Simulation summary

H at an interstitial site in amorphous In-Sn-Zn oxide (In:Sn:Zn = 3:1:2 at. ratio), site-averaged | DFT (r2SCAN) (remark: a learned potential made the glass; not checked against measurements; the RPA puts such levels lower in energy; some of its traps are shallow in r2SCAN, and may ionise in a larger cell) | transition level below conduction band (+1/-1): -1.11 eV | transition level below conduction band (+1/-1, after any downhill hop at each charge): -1.11 eV
the gas-phase ligand exchange GeH3Cl + SiH4 → GeH4 + SiH3Cl | transition-state theory with Eckart tunneling on r2SCAN-D4//ωB97X-D3(BJ) (remark: not checked against measurements) | log10 of the rate constant in cm³ molecule⁻¹ s⁻¹ (100 °C, high-pressure limit): -36.8 | log10 of the rate constant in cm³ molecule⁻¹ s⁻¹ (200 °C, high-pressure limit): -31.5 | log10 of the rate constant in cm³ molecule⁻¹ s⁻¹ (300 °C, high-pressure limit): -28.0 | log10 of the rate constant in cm³ molecule⁻¹ s⁻¹ (400 °C, high-pressure limit): -25.6
monoclinic hafnium(IV) oxide, point defect $\mathrm{Se_{O}}$, charge +1, spin 1/2, on the O site with 3 Hf at a mean 2.08 Å, about C1 symmetry, nucleus: O with 4 Hf at 2.17 to 2.27 Å, 2.81 Å from the atom with the most spin | PBEsol on HSE06 geometries (remark: this charge is never the stable one) | isotropic ¹⁷O hyperfine coupling a: -21.5 MHz | axial ¹⁷O hyperfine coupling b (A∥ = a + 2b): -9.80 MHz | quadrupole coupling eQVzz/h of ¹⁷O: -0.62 MHz | net spin on the atom (in its Voronoi cell): 0.069 electrons
Si–C bond breaking by HF$_2$⁻ ions in aqueous solution for SiF$_3$–C$_2$H$_5$, a cluster model of an unexposed or plasma-treated low-k dielectric film, 3 added explicit waters, c(etchant) = 1 mol/L, along the associative path | LC-ωPBE-D3(BJ)/SMD//B3LYP-D4 (remark: this method missed its lab check) | Gibbs energy of the reactant complex relative to the separated reactants (25 °C): 29.3 kJ/mol | Gibbs energy of the first transition state relative to the separated reactants (Si-F forms, 25 °C): 39.3 kJ/mol | Gibbs energy of the first intermediate relative to the separated reactants (adduct, 25 °C): 12.5 kJ/mol | Gibbs energy of the second transition state relative to the separated reactants (Si-F forms and H transfer, 25 °C): 47.4 kJ/mol | Gibbs energy of the second intermediate relative to the separated reactants (adduct, 25 °C): 46.3 kJ/mol | Gibbs energy of the third transition state relative to the separated reactants (Si-C breaks and H transfer, 25 °C): 121.0 kJ/mol
clean (110) surface of molybdenum, band of the antisymmetric stretch of H bonded to Mo and Si (mixed with the symmetric stretch of H bonded to Mo and Si; one mode per cell) at the reacting site before the step SiH2* → SiH* + H* (earlier: SiH4 dissociates at its bond to H, then the fragment gives H to the face), cell area 1.1 nm² | rev-vdW-DF2 (remark: not checked against measurements) | infrared intensity (per cell, field normal to the surface): 0.9 km/mol
amorphous In-Ga-Zn-O (In:Ga:Zn = 5:1:3), O atom (bonded to 2 In and 2 Zn; 3.62 Å from the defect) at an O vacancy (charge 0; the missing O was bonded to 2 In, 1 Ga and 1 Zn; nearest metals In at 1.7 Å, In at 1.9 Å, Zn at 2.6 Å, Ga at 3.2 Å and Ga at 3.3 Å) | DFT (r2SCAN) (remark: such values missed their lab check; a learned potential made the glass) | quadrupole coupling C_Q of ¹⁷O: 2.76 MHz | field-gradient asymmetry η: 0.77
the gas-phase abstraction Rh(EtCp)(cod) + OH → Rh(cyclo[C(CHCH3)CHCHCHCH])(cod) + H2O, cod: 1,5-cyclooctadiene | ωB97X-D3(BJ) | reaction entropy at 298 K and 1 bar: 18.1 J/(mol K) | zero-point contribution to the reaction enthalpy: -4.8 kJ/mol
cubic AlN (100) slab model (rock salt, Fm-3m, 8 cation layers, no substrate), double-sided adsorption, 2 HF per side per (2×2) cell of 32 Å² | r2SCAN+rVV10 (remark: not checked against measurements) | energy of the crystal that it was cut from relative to the bulk wurtzite (P63mc) phase: 289.1 meV per cation
near-interface Ge dangling bond backed by three Ge, HfO$_2$ on Ge(001), 0.6 Å into the Ge from interface 1, the upper (001) face of Ge against HfO2, total charge 0, reaction: Ge• + H2O → Ge-OH + H | LC-ωPBE (remark: one path at one site in one model; the released atom ends up bonded, not free; may include a change elsewhere in the stack; not checked against measurements) | forward barrier: 1.08 eV
wurtzite BeO (P63mc), interstitial Ag | DD-RSH-CAM | distance from the Ag atom to its nearest neighbour, O (charge +3): 1.81 Å | distance from the Ag atom to its nearest neighbour, O (charge +2): 1.90 Å | distance from the Ag atom to its nearest neighbour, O (charge +1): 1.99 Å
anatase titanium(IV) oxide (I4$_1$/amd, No. 141), substitutional vanadium impurity at the Ti site, charge +2, spin 1/2, about C1 symmetry, nucleus: O with 1 V at 1.79 Å and 2 Ti at 2.08 to 2.10 Å, 2.62 Å from the atom with the most spin | hybrid DFT (HSE06) (remark: a lower, rearranged state exists) | net p spin on the atom (in its PAW sphere): 0.041 electrons
pristine α-Al$_2$O$_3$(0001), C atom (bonded to 2 H and 2 F) of intact adsorbed CH2F2, adsorbed at an areal density of 0.73/nm² | r2SCAN ΔSCF on r2SCAN+rVV10 geometries (remark: not checked against measurements; less sure, as electrons probably drifted into a level that the hole pulls down) | core-level C 1s binding-energy shift (relative to C bonded to 2 H and 2 F in gaseous CH2F2): -0.76 eV | final-state (screening) part of the C 1s shift (relative to C bonded to 2 H and 2 F in gaseous CH2F2): -1.59 eV
polar orthorhombic (Pca21) Hf0.5Zr0.5O2 with Sr on 6.25% of the cation sites and Nb on 12.5% of the cation sites, stress-free, one quasi-random Hf13Zr13Nb4Sr2O64 cell, uniform polarization reversal with oxygen crossing the cation planes, through Pbcm | DFT (r2SCAN) (remark: not checked against measurements) | switching barrier: 134.0 meV per formula unit | energy of the reversed state relative to the start, with the dopants left in place: 0.7 meV per formula unit | spontaneous polarization (half the charge switched along c): 73.9 μC/cm²
α-cristobalite SiO2(101) with 4.9 single silanols per nm², reaction O-Y(MeCp)2* + H2O → O-Y(MeCp)(OH)* + MeCpH (co-reactant's ligand exchange; following O-H* + Y(MeCp)3 → O-Y(MeCp)2* + MeCpH; the grafted Y is bonded to one O and one OH of the surface), 1.63 nm² cell | transition-state theory on r2SCAN+rVV10 (remark: this method missed its lab check on barriers; the products lie above the transition state) | log10 of the rate of crossing the barrier in s⁻¹ (from the gas at 1 Torr, per free site, 300 °C): 4.3 | log10 of the rate of crossing the barrier in s⁻¹ (from the gas at 1 Torr, per free site, 400 °C): 4.0 | log10 of the rate constant of crossing the barrier in s⁻¹ (from the adsorbed state, 100 °C): 2.6 | log10 of the rate constant of crossing the barrier in s⁻¹ (from the adsorbed state, 200 °C): 4.6 | log10 of the rate constant of crossing the barrier in s⁻¹ (from the adsorbed state, 300 °C): 5.9 | log10 of the rate constant of crossing the barrier in s⁻¹ (from the adsorbed state, 400 °C): 6.8
amorphous Ga-Zn oxide (Ga:Zn = 1:2), Ga atom (bonded to 4 O at 1.83 to 1.87 Å), defect-free, quenched sample 7 | DFT (r2SCAN) (remark: such values missed their lab check; a learned potential made the glass) | quadrupole coupling C_Q of ⁷¹Ga: -7.2 MHz | field-gradient asymmetry η: 0.24
cubic yttrium sesquioxide (Ia$\bar{3}$, No. 206), $\mathrm{Ca_{Y}}$-$\mathrm{Hf_{Y}}$ complex, ground-state configuration in each charge state | HSEsol (remark: not checked against measurements) | transition level above valence band (+1/0): 0.34 eV | pressure coefficient of the transition level's height above the valence band (+1/0): -7 meV/GPa | pressure coefficient of the transition level's depth below the conduction band (+1/0): 34 meV/GPa
m-zirconium(IV) oxide, point defect $\mathrm{N_{i}}$, total magnetic moment 1 μB for q = -2 and 0 μB for q = -3 | HISS (remark: one charge is never the lowest (negative U); such values missed their lab check) | relaxation energy (charge -2, from the geometry of charge -3): 1.94 eV | Huang Rhys factor (charge -2, from the geometry of charge -3): 66 | effective phonon energy (charge -2, along the -2/-3 configuration coordinate): 27 meV | relaxation energy (charge -3, from the geometry of charge -2): 1.81 eV | Huang Rhys factor (charge -3, from the geometry of charge -2): 60 | effective phonon energy (charge -3, along the -2/-3 configuration coordinate): 27 meV
3C-gallium monophosphide, point defect $\mathrm{Cr_{Ga}}$, q = -1, S = 4/2, without phonon–carrier scattering, n$_{def}$ = 1×10²⁰ cm⁻³ | r2SCAN + T-matrix and Boltzmann transport (remark: this method missed its lab check on dopants that give free carriers; leaves out scattering by the defect's spin or reorientation; rough, as its electronic state depends on the k-points) | mean phonon-defect scattering rate from the mass change alone (0.5 THz): 0.00059 ns⁻¹ | mean phonon-defect scattering rate from the mass change alone (1 THz): 0.010 ns⁻¹ | mean phonon-defect scattering rate from the mass change alone (1.5 THz): 0.063 ns⁻¹ | mean phonon-defect scattering rate from the mass change alone (2 THz): 0.27 ns⁻¹ | mean phonon-defect scattering rate from the mass change alone (3 THz): 3.9 ns⁻¹
hydroxylated bixbyite In2O3(111), with 3.4 bridging OH per nm², C atom (in C4H12NSi; bonded to 2 H, N and C; one of 2 alike) of the adsorbed product of the step O-H* + SiH2(NEt2)2 → O-SiH2(NEt2)* + HNEt2, coverage 0.56 per nm² | PBEsol ΔSCF on r2SCAN+rVV10 geometries (remark: its lab check passed, but had no case like this; the product may have lower forms) | core-level C 1s binding energy (from the vacuum level of the adsorbate-free surface, calibrated to one measured line): 290.00 eV
oxygen vacancy (V_O) close to the interface between amorphous ZrO$_2$ and amorphous SiO$_2$, 3-coordinated site (all Zr) in amorphous ZrO$_2$, 1.3 Å away from interface 2 | DFT (r2SCAN) (remark: one site in one model; the defect moves or rebonds away from this site; a nearby site is lower; a lower state of another sort isn't counted; a lower structure may be missing; the same calculation in HSE06 missed its lab check) | transition level above valence band of amorphous ZrO2 (+2/0): 2.99 eV
amorphous In-Zn-O with In:Zn = 1:1, O atom (bonded to 3 In and 1 Zn at 2.10 to 2.34 Å), pristine, quenched model 7 | DFT (r2SCAN) (remark: such values missed their lab check; a learned potential made the glass) | quadrupole coupling C_Q of ¹⁷O: -3.30 MHz | field-gradient asymmetry η: 0.50
Al$_3$Y (P6$_3$/mmc, No. 194), randomly placed Y atoms on Al sites, Al-site fraction 8%, overall site fraction 6.2/100 | r2SCAN on PBEsol geometries | density of states at the Fermi level: 0.42 states/(eV atom)
clean (111) surface of palladium, surface Pd atom (bonded to H and 9 Pd; level with the adsorbate-free surface's top heavy atom; one of 3 alike) beside the adsorbed product of the step N2H4 → NHNH2* + H* (N2H4 dissociates at a bond to H), adsorbed at an areal density of 0.95/nm² | r2SCAN on r2SCAN+rVV10 geometries (remark: the product may have lower forms) | Bader charge of Pd (ground state): 0.01 e | Bader charge of Pd (with the core hole, counting its charge): 0.20 e
H at an interstitial site in amorphous In-Si-Zn oxide (In:Si:Zn = 3:1:2 at. ratio), 145-atom model no. 5, E$_F$ = E$_{CBM}$, chemical potential from ½H$_2$ | hybrid DFT (HSE06) (remark: a learned potential made the glass; the activation energy is too high, to judge by measurements on In-Ga-Zn oxides) | lowest formation energy plus long-range migration barrier (charge +1): 0.15 eV